DFT results

Crystal & Case & Method & Remark & Initial-state contribution to the Ga 1s binding energy shift from the average over Ga atoms in the defect-free film [eV] & Initial-state ΔBE(Ga 1s) vs. the same atom without the defect [eV] \\
\hline
amorphous Ga-Zn oxide (Ga:Zn = 5:1) & Ga atom (bonded to 4 O; 3.79 Å from the defect) at an O vacancy holding one H (charge +1; as H on metal; the missing O was bonded to 3 Ga; nearest metals Ga at 1.6 Å, Ga at 2.0 Å, Ga at 3.0 Å, Ga at 3.1 Å and Zn at 3.3 Å) & r2SCAN meta-GGA & not checked against measurements; a learned potential made the glass; includes a lasting rearrangement of the glass; without the cell's charged background, about 0.2 eV higher per unit of positive charge; with the core hole its sign may differ & -0.05 & -0.46 \\
amorphous Ga-Zn oxide (Ga:Zn = 2:1) & Ga atom (with a share of the trapped electrons; neighbours O at 1.85, 1.89 and 1.91 Å; nearest metal Ga at 2.44 Å; 1.5 Å from the defect) at an O vacancy (charge 0; the missing O was bonded to 2 Ga and 1 Zn; nearest metals Ga at 1.2 Å, Ga at 1.5 Å, Zn at 2.7 Å, Ga at 3.5 Å and Zn at 3.6 Å) & r2SCAN meta-GGA & not checked against measurements; a learned potential made the glass; includes a lasting rearrangement of the glass; with the core hole its sign may differ & 0.07 & 0.16 \\
In-Ga-Zn oxide (amorphous, 3:2:1 metal atomic ratio) & Ga atom (bonded to 4 O; 3.10 Å from the defect) at an O vacancy holding one H (charge -1; as H on metal; the missing O was bonded to 2 In and 1 Ga; nearest metals Ga at 1.7 Å, In at 1.8 Å, In at 2.2 Å, Ga at 3.1 Å and Ga at 3.4 Å) & r2SCAN meta-GGA & not checked against measurements; a learned potential made the glass; it may ionize in a larger cell; metals trap two of the electrons, and in HSE06 such forms are almost never as stable as charge +1; without the cell's charged background, about 0.2 eV higher per unit of positive charge; with the core hole its sign may differ & 0.07 & 0.05 \\
amorphous In-Ga-O with In:Ga = 1:2 & Ga atom (bonded to 4 O and 1 H; to 4 O without the defect; 1.89 Å from the defect) at interstitial H (charge -1; as H on metal; nearest metals Ga at 1.5 Å, Ga at 1.9 Å, Ga at 2.8 Å, In at 3.0 Å and Ga at 3.1 Å) & r2SCAN meta-GGA & not checked against measurements; a learned potential made the glass; usually not the lowest form at this charge; without the cell's charged background, about 0.2 eV higher per unit of positive charge; with the core hole its sign may differ & -0.11 & 0.29 \\